DFT results

Calculations on Mn<sub>2</sub>Ba<sub>3</sub>S<sub>6</sub> (I4/mmm, no. 139) (antiferromagnetic order between adjacent (100) planes) with BEEF-vdW yield a total magnetic moment per atom of 0.00 Bohr magnetons per atom. Calculations on L12 LaPd3 (Pm-3m) with v2-sregTM yield a mean density of states in a window of roughly ±0.4 eV centred on E<sub>F</sub> of 0.271 states/eV per atom. Calculations on Zn3Al4Ga (R-3m) (+2.4% shear strain between [1-100] and [11-20]) with vdW-DF3-opt2 yield a mean density of states in a window of roughly ±0.2 eV centred on E<sub>F</sub> of 0.343 states/eV per atom. Calculations on SnCd<sub>2</sub>La<sub>5</sub> (I4/mcm, no. 140) ((001) in-plane biaxial strain of -1.2%) with r2SCAN yield a lattice parameter along the a axis of 8.714 Å, a c of 13.51 Å, a mass density of 6.722 g/cm^3, an avg. NN distance r<sub>NN</sub> of 3.260 Å, a minimum first-shell coordination distance d<sub>min</sub> of La of 3.270 Å and a first-shell La bond distance (max.) of 3.488 Å. Calculations on Zn<sub>3</sub>STe<sub>2</sub> (P1, no. 1) with PBEsol yield an average electron effective mass of 0.09 m₀. With rMS-RPBEl, we obtain for VSr<sub>2</sub>O<sub>3</sub> (C2/m, no. 12) a highest spin moment of any atom of 2.464 μ_B. Calculations on TlSnSbBr6 (P312) with HSE06 yield a theoretical E<sub>g</sub> (direct) of 2.799 eV. Calculations on PuSbTe (P4/nmm, no. 129) with PET-OMat-S (machine-learned potential) yield an average volume per atom of 28.4 Å³/atom.